Computed values

| Compound | Case | Theory | Remark | Isotropic ¹⁷O hyperfine coupling a [MHz] | Axial ¹⁷O hyperfine coupling b (A∥ = a + 2b) [MHz] | Quadrupole coupling eQVzz/h of ¹⁷O [MHz] | Net spin on the atom (in its Voronoi cell) [electrons] |
|---|---|---|---|---|---|---|---|
| α-quartz SiO2 | H_i–Zr_Si center, charge 0, spin 1/2, about C1 symmetry, nucleus: O with 2 Si at 1.61 to 1.62 Å, 3.47 Å from the atom with the most spin | DD-PBE0 on HSE06 geometries | this charge is never the stable one | -41.9 | -2.05 | -5.60 | 0.042 |